DFT results

Cl<sub>6</sub>Ga<sub>2</sub>HgLi<sub>2</sub> in P-1, no. 2; r²SCAN+rVV10 shifted to the HSE06 gap; refractive index extrapolated to infinite wavelength: 1.80; clamped-ion dielectric permittivity ε(∞): 3.22; refractive index at a wavelength of 589 nm: 1.84; double refraction at long wavelengths: 0.050; birefringence at 589 nm: 0.066; Abbe number: 22
S2I2O11 in Pna21; HSE06; calculated minimum vertical gap between the valence and conduction bands: 4.39 eV; calculated E<sub>g</sub> (with SOC): 4.26 eV; calculated smallest same-k valence-to-conduction gap with SOC: 4.29 eV
Sr<sub>5</sub>Zn<sub>6</sub> in Cmmm, no. 65; r2SCAN (remark: metallic, and in good metals electrons carry most of the heat); B/G: 2.60; P-wave velocity V<sub>P</sub>: 3.17 km s⁻¹; transverse sound velocity: 1.60 km s⁻¹; average elastic wave velocity v<sub>m</sub>: 1.79 km s⁻¹; Debye temperature T<sub>D</sub>: 172 K; minimum lattice thermal conductivity: 0.37 W/m·K
Ba2Ca3Si7 in P-62m; r2SCAN; incompressibility: 55 GPa